| compound | case | functional | remark | thermochemical threshold energy at 0 K [eV] |
|---|---|---|---|---|
| electron-induced dipolar dissociation of gaseous GeCl₂I into Cl⁻ and GeClI⁺ | - | B2GP-PLYP-D3(BJ)//ωB97X-D3(BJ) | not checked against measurements | 7.93 |
| the gas-phase dissociative electron attachment e⁻ + HCO → CH⁻ + O | - | PBE0-D3(BJ)//ωB97X-D3(BJ) | not checked against measurements | 6.99 |
| gas-phase dissociative electron attachment e⁻ + Hacac → acac⁻ + H | parent molecule: acetylacetone (enol), acac: the neutral radical of the acetylacetonato ligand | ωB97M-V//ωB97X-D3(BJ) | not checked against measurements | 1.33 |
| gas-phase ion-pair formation e⁻ + AlMe2(tBu) → AlMe(tBu)⁺ + CH3⁻ + e⁻ | - | PBE0-D3(BJ)//ωB97X-D3(BJ) | not checked against measurements | 9.46 |
| the gas-phase dissociative ionization e⁻ + Sn(tBu)(NMe2)3 → Sn(tBu)(NMe2)2 + NMe2⁺ + 2 e⁻ | - | r2SCAN-D4//ωB97X-D3(BJ) | not checked against measurements; a ground state's spin is unsure; the ion is taken intact, though it has a lower isomer | 10.63 |
| TeO(OH)⁻ formation by electron attachment to gas-phase TeO₂(OH) with loss of a neutral oxygen atom | - | B2GP-PLYP-D3(BJ)//ωB97X-D3(BJ) | not checked against measurements | 0.76 |
| gas-phase dissociative ionization e⁻ + SiMe3(vinyl) → SiMe3 + C2H3⁺ + 2 e⁻ | - | CCSD(T)//ωB97X-D3(BJ) | not checked against measurements | 12.92 |
| BBr⁻ formation by electron attachment to gas-phase BOBr with loss of a neutral oxygen atom | - | r2SCAN-D4//ωB97X-D3(BJ) | not checked against measurements | 8.03 |
| the gas-phase dissociative electron attachment e⁻ + TeH(OEt) → TeH + OEt⁻ | - | CCSD(T)//ωB97X-D3(BJ) | not checked against measurements | 0.44 |
| the gas-phase dissociative ionization e⁻ + InMe(Me-amd) → In(Me-amd)⁺ + CH3 + 2 e⁻ | Me-amd: N,N'-dimethylacetamidinato | B2GP-PLYP-D3(BJ)//ωB97X-D3(BJ) | not checked against measurements | 7.86 |
| the gas-phase dissociative ionization e⁻ + Si(SiMe3)F2 → SiF2 + SiMe3⁺ + 2 e⁻ | - | CCSD(T)//ωB97X-D3(BJ) | not checked against measurements | 7.61 |
| gas-phase ion-pair formation e⁻ + HfF(NMe2)3 → HfF(NMe2)2⁺ + NMe2⁻ + e⁻ | - | B2GP-PLYP-D3(BJ)//ωB97X-D3(BJ) | not checked against measurements | 9.63 |
| the gas-phase dissociative ionization e⁻ + GeH(OH)3 → GeH(OH)2⁺ + OH + 2 e⁻ | - | PBE0-D3(BJ)//ωB97X-D3(BJ) | not checked against measurements | 11.83 |
| gas-phase dissociative ionization e⁻ + GaF3(py) → GaF3⁺ + pyridine + 2 e⁻ | py: pyridine | r2SCAN-D4//ωB97X-D3(BJ) | not checked against measurements | 15.25 |
| the gas-phase dissociative ionization e⁻ + GaBr2I → GaBr2 + I⁺ + 2 e⁻ | - | PBE0-D3(BJ)//ωB97X-D3(BJ) | not checked against measurements | 13.20 |
| dissociative electron attachment to gas-phase InOI yielding I⁻ and InO | - | CCSD(T)//ωB97X-D3(BJ) | not checked against measurements | -0.68 |
| electron-induced dipolar dissociation of gaseous CrOCl into O⁻ and CrCl⁺ | - | B2GP-PLYP-D3(BJ)//ωB97X-D3(BJ) | not checked against measurements; spin-contaminated | 11.42 |
| gas-phase dissociative ionization e⁻ + Ni(CO)2(NMe3) → Ni(CO)(NMe3) + CO⁺ + 2 e⁻ | - | r2SCAN-D4//ωB97X-D3(BJ) | not checked against measurements | 15.46 |
| gas-phase dissociative ionization e⁻ + mmp → CH3OCH2C(O)CH3⁺ + CH3 + 2 e⁻ | parent molecule: 1-methoxy-2-methyl-2-propoxyl radical | r2SCAN-D4//ωB97X-D3(BJ) | not checked against measurements | 8.79 |
| the gas-phase dissociative ionization e⁻ + 2-C5F8 → CF3CF2CCCF2⁺ + F + 2 e⁻ | parent molecule: octafluoro-2-pentyne | ωB97M-V//ωB97X-D3(BJ) | - | 13.44 |
| the gas-phase ion-pair formation e⁻ + ZnMeF → ZnF⁻ + CH3⁺ + e⁻ | - | B2GP-PLYP-D3(BJ)//ωB97X-D3(BJ) | not checked against measurements | 11.05 |
| the gas-phase dissociative ionization e⁻ + SnMe3Et → SnMe3⁺ + C2H5 + 2 e⁻ | - | PBE0-D3(BJ)//ωB97X-D3(BJ) | not checked against measurements | 8.97 |
| gas-phase ion-pair formation e⁻ + RhCp(NCMe) → Rh(NCMe)⁺ (rearranged) + Cp⁻ + e⁻ | NCMe: acetonitrile | ωB97M-V//ωB97X-D3(BJ) | not checked against measurements | 7.29 |
| the gas-phase dissociative ionization e⁻ + Zr(MeCp)Me(OMe) → Zr(MeCp)(OMe) + CH3⁺ + 2 e⁻ | - | r2SCAN-D4//ωB97X-D3(BJ) | not checked against measurements | 12.93 |
| dissociative electron attachment to gas-phase Hf(SiCl₃)Cl₃ yielding Cl⁻ and Hf(SiCl₃)Cl₂ | - | B2GP-PLYP-D3(BJ)//ωB97X-D3(BJ) | not checked against measurements | 1.98 |
| the gas-phase dissociative electron attachment e⁻ + GeF(OH) → Ge(OH) + F⁻ | - | ωB97M-V//ωB97X-D3(BJ) | not checked against measurements | 2.34 |
| dissociative electron attachment to gas-phase CoClBr yielding Cl⁻ and CoBr | - | CCSD(T)//ωB97X-D3(BJ) | not checked against measurements | 0.76 |
| the gas-phase dissociative electron attachment e⁻ + Sr(OH)2 → Sr(OH)⁻ + OH | - | ωB97M-V//ωB97X-D3(BJ) | not checked against measurements | 3.73 |
| gas-phase dissociative electron attachment e⁻ + GeMe(OH)3 → GeMe(OH)2⁻ + OH | - | ωB97M-V//ωB97X-D3(BJ) | not checked against measurements | 2.65 |
| the gas-phase dissociative electron attachment e⁻ + HOCH2CH2OH → CH2CH2OH + OH⁻ | parent molecule: ethylene glycol | r2SCAN-D4//ωB97X-D3(BJ) | not checked against measurements | 2.15 |
| the gas-phase dissociative ionization e⁻ + ClF2 → ClF⁺ + F + 2 e⁻ | - | B2GP-PLYP-D3(BJ)//ωB97X-D3(BJ) | not checked against measurements | 13.20 |
| electron-induced dipolar dissociation of gaseous GaHF into F⁻ and GaH⁺ | - | CCSD(T)//ωB97X-D3(BJ) | not checked against measurements | 9.15 |